Simulation summary

When MgZnSn2O6 (R3) is calculated with GGA-PBEsol, the shear modulus (Hill average) is 64.33 GPa, the Young's modulus (Hill average) is 169.8 GPa, the elastic constant C11 is 290.3 GPa, the elastic constant C12 is 136.3 GPa and the elastic constant C13 is 91.34 GPa.